vdW-DF-cx run on Bi2 I1 O4 Tl1 (No. 123) finished: ρ_calc = 9.22 g/cm^3, E_hull (compound itself excluded from the hull) = 12 meV per atom
DFT (r2SCAN) run on Lu1 Na3 Sb2 (No. 224) finished: calculated Eg = 1.24 eV
DFT (r2SCAN) run on Sn (P43212) finished: ρ_calc = 6.36 g/cm^3, E_hull (compound itself excluded from the hull) = 88 meV per atom, cohesive energy of the solid = 3.17 eV/atom; vs lab value: Sn (phase not stated): cohesive energy = 301 kJ/mol (atomization enthalpy at 0 K); Sn (β (white, tetragonal), I41/amd): density = 7.298 g/cm³
DFT (r2SCAN) run on Fe1 N2 Sr1 (No. 122) finished: net spin moment = 0.00 μB per atom
DFT (r2SCAN) run on Cu2 P5 Y3 Zn2 (No. 166) finished: ρ_calc = 5.06 g/cm^3, E_hull (compound itself excluded from the hull) = 11 meV per atom, cohesive energy of the solid = 4.40 eV/atom, electronic DOS g(EF) = 0.09 per eV per atom
DFT (r2SCAN) run on Al2 Cu1 N4 P1 (No. 121) finished: average sound velocity vm = 5.82 km s⁻¹, max. P-wave velocity VP over all directions = 10.14 km s⁻¹, lowest elastic wave velocity along any direction = 4.17 km s⁻¹, polycrystalline specific acoustic impedance ρv_L = 40.2 MRayl, Cahill–Watson–Pohl κL,min at T = 300 K = 1.61 W/m-K
DFT (r2SCAN) run on C2 Rb2 (No. 189) finished: E_f = 0.19 eV/atom
DFT (r2SCAN) run on Fe1 Na3 O2 (No. 69) finished: E_f = -1.24 eV/atom
DFT (r2SCAN) run on Lu2 Mo2 Ni15 (No. 166) finished: net spin moment = 0.28 μB per atom
PBE force theorem, mean field run on Fe2 O4 V1 (No. 160), transition: Curie finished: Curie temperature TC in the mean-field approximation (force theorem) = 1238 K
DFT-PBE run on ordered BiBr0.5Cl2.5 (No. 11) finished: net spin moment = 0.00 μB per atom
DFT (r2SCAN) run on Ca1 Cd1 La1 Pb1 (No. 216) finished: E_f = -0.57 eV/atom
r2SCAN+rVV10 run on S1 Se1 W1 (No. 62) finished: net spin moment = 0.00 μB per atom
DFT (r2SCAN) run on LiTlHgSe2 (I-4m2) finished: average volume per atom = 25.6 Å^3/atom
DFT (r2SCAN) run on Al1 O4 Ta1 (No. 216) finished: ρ_calc = 3.19 g/cm^3, E_hull (compound itself excluded from the hull) = 136 meV per atom, cohesive energy of the solid = 6.89 eV/atom; vs lab value: Al1 O4 Ta1 (alumotantite, Pbcn): density = 7.47 g/cm³
DFT (r2SCAN) run on Ge6 Hg2 Mg4 Sr3 (No. 139) finished: average volume per atom = 23.8 Å^3/atom